Simulation summary

(2×2) phase of fcc-site O on Ir(111) at 1/4 ML coverage, surface Ir atom (bonded to 9 Ir, and to Cl of the adsorbate; 1.2 Å below the adsorbate-free surface's top heavy atom) beside intact adsorbed HCl, surface coverage 0.98 nm⁻²; r²SCAN ΔSCF on r²SCAN+rVV10 geometries (remark: at best metastable, as a reacted form is lower); core-level Ir 4f7/2 binding energy (from the Fermi level, calibrated to one measured line) 60.34 eV; core-level Ir 4f7/2 binding-energy shift (relative to the substrate's own line) -0.47 eV; initial-state part of the Ir 4f7/2 shift (relative to the substrate's own line) -0.49 eV; final-state (screening) part of the Ir 4f7/2 shift (relative to the substrate's own line) 0.02 eV